Computed values

According to r2SCAN meta-GGA, Zn3GaN3 [No. 10] has an E_f of -0.17 eV/atom.
At the r2SCAN meta-GGA level, NaRuSiO5 [No. 15] shows an E_f of -2.01 eV/atom.
According to r2SCAN meta-GGA, SiO2 [C2/m] has an elastic shear modulus of 164 GPa and a Young's modulus of elasticity of 406 GPa. Experimentally, SiO2 (amorphous, fused quartz) has a Young's modulus of 70 GPa. Experimentally, SiO2 (amorphous, glass) has a shear modulus of 31 GPa.
At the r2SCAN meta-GGA level, Ti4Nb2Mn6In [No. 166] shows a mean atomic volume of 15.8 A^3/atom.